DFT results

Ba5Ag2Ga in I4/mcm by r²SCAN => bulk modulus (K) 17.2 GPa
MoCrIr6 in P-6m2 by r²SCAN => mean atoms-in-molecules (AIM) basin volume for Mo 11.4 Å³, mean atoms-in-molecules (AIM) basin volume for Cr 8.9 Å³, mean atoms-in-molecules (AIM) basin volume for Ir 15.4 Å³
Cl3H4NPd in P-4m2 by r²SCAN => number of electrons in occupied 3p states per Cl atom 5.5, occupied Cl 3p band centre relative to the VBM -2.85 eV
GeSe5Y5 in C2/m by r2SCAN+rVV10 => elastic modulus c11 126 GPa, elastic modulus c12 21.7 GPa, elastic modulus c13 38.3 GPa, elastic modulus c22 180 GPa, elastic modulus c23 22.1 GPa, elastic modulus c33 136 GPa
GaMg2N4Ta in Pmn21 by r²SCAN => EFG V_zz (Mg) -0.83 ×10²¹ V/m², asymmetry parameter η of the Mg EFG tensor 0.53, Mg NQCC (absolute value) 3.98 MHz, frequency of the uppermost Mg NQR line 1.14 MHz, EFG V_zz (Ga) -1.65 ×10²¹ V/m², asymmetry parameter η of the Ga EFG tensor 0.66
Ti8Al in I4/mmm by r²SCAN => V/N 17.1 Å3/atom
GeO5RbU in C2/c by r2SCAN+U => modulus of the U atomic spin moment with SO coupling 0.83 μB
Ag2In3Mg4 in P-1 by r²SCAN => mean atoms-in-molecules (AIM) basin volume for Mg 7.5 Å³, mean atoms-in-molecules (AIM) basin volume for Ag 29.8 Å³, mean atoms-in-molecules (AIM) basin volume for In 32.7 Å³
Pd13Te2 in P-1 by r²SCAN (remark: metallic, and in good metals electrons carry most of the heat) => B/G 5.29, longitudinal sound velocity v_L 4.17 km s⁻¹, v_t 1.62 km s⁻¹, mean acoustic wave velocity 1.84 km s⁻¹, Debye temperature 218 K, theoretical minimum κ_L 0.65 W m-1 K-1
Cu4NbPt in F-43m by r²SCAN => V/N 12.8 Å3/atom
C12H15N5O5 in P-1 by r2SCAN + SOC => spin-splitting energy ΔE (VB) 0.00 meV, valence-band spin-splitting strength α_v 0.00 eV Å, SOC-induced conduction-band spin splitting 0.00 meV, spin-splitting parameter α of the conduction band 0.00 eV Å
Co2NiRh in I4/mmm by r²SCAN => m(Co) 2.16 μB, m(Ni) 0.85 μB, m(Rh) 0.88 μB